With r2SCAN+rVV10, we obtain for v_O^{0} (4-fold site) in manganite (HMnO2) (32-atom host supercell) a total spin moment per cell of 0.000 μ_B and a maximum local spin moment of 3.749 μ_B.
Calculations on the (100) surface of In2TeS (Pmn21) (6.3 Å film) with r2SCAN+rVV10 yield a computed E_g (direct) of 0.413 eV.
Calculations on the (010) surface of Si5C2Ge3 (Cm) (5.3 Å film) with GGA-PBEsol (remark: doubtful: the cell's symmetry or starting geometry may have kept it from a lower structure) yield a surface energy σ of 1.08 J/m^2.
With MEAM (force field), we obtain for Ni2Fe3 (Immm) (remark: doubtful: it relaxed to a cell whose proportions differ from the given one's by over 8%) a volume of 11.6 Å3/atom.
With LDA, we obtain for a (100) film of Pt2GeSi (about 8 Å thick ({110} on the underlying tetragonal axes), with Sn for the outermost Ge) an E_vac − E_F of 4.48 eV.
Calculations on Ga_P^{0} (site 2 of 4) in ordered Ga0.25Al0.75P (P1) (32-atom supercell, referenced to the pure elements) with LDA (remark: doubtful: it includes the strain energy of another functional's geometry) yield a defect formation enthalpy ΔH_f of 3.50 eV.
With r²SCAN, we obtain for LiAg3Pd2H4 (Amm2) (remark: doubtful: the cell and its end members may not have kept one structure) an energy relative to the composition-weighted average of Li2PdH2 and Ag2PdH2 in their I4/mmm forms of -3.099 meV atom⁻¹.
Calculations on Te_Br in matlockite-type PbFBr (substituted fraction x = 1/8) with GGA-PBEsol yield a unit-cell edge length a of 4.148 Å, a lattice parameter c of 7.642 Å, a ⟨d_NN⟩ (dopant site, 13-fold coordination) of 3.435 Å and an atomic volume change ΔΩ/Ω_0 of 1.533 %.